compound & theory & remark & static dielectric constant \\
\hline
a-ZrO$_2$-La$_2$O$_3$-Ta$_2$O$_5$-HfO$_2$ (16 mol% La$_2$O$_3$, 12.3 mol% HfO$_2$ and 6.7 mol% Ta$_2$O$_5$, balance ZrO$_2$) & r2SCAN & a learned potential made the glass & 22.0 \\
amorphous Zn70Ga30 oxide & r2SCAN & a learned potential made the glass & 12.3 \\
a-ZnO-MgO-SnO$_2$-In$_2$O$_3$ (29.2 mol% MgO, 23.8 mol% SnO$_2$ and 8.1 mol% In$_2$O$_3$, balance ZnO) & r2SCAN & a learned potential made the glass & 12.8 \\
amorphous La57Sr43 oxide & r2SCAN & a learned potential made the glass & 19.8 \\
a-Se$_{57}$Sb$_{31}$S$_6$Te$_6$ & r2SCAN & a learned potential made the glass & 24.2 \\
amorphous La$_2$O$_3$/TiO$_2$-doped ZrO$_2$ (11.7 mol% La$_2$O$_3$ and 6.7 mol% TiO$_2$) & r2SCAN & a learned potential made the glass & 22.4 \\
amorphous Y52Sc39Ta9 oxide & r2SCAN & a learned potential made the glass & 20.0 \\
a-Ti$_{0.78}$Hf$_{0.22}$O$_2$ & r2SCAN & a learned potential made the glass & 28.2 \\
a-Si$_{0.79}$Al$_{0.21}$O$_{1.26}$N$_{0.42}$ & r2SCAN & a learned potential made the glass & 5.47 \\
a-La$_{0.5}$Lu$_{0.5}$O$_{1.23}$N$_{0.18}$ & r2SCAN & a learned potential made the glass & 21.7 \\
a-Se$_{62}$Sb$_{19}$Si$_{14}$Ag$_5$ & r2SCAN & a learned potential made the glass & 14.5 \\
amorphous Nb79Ti21 oxide & r2SCAN & a learned potential made the glass & 26.1 \\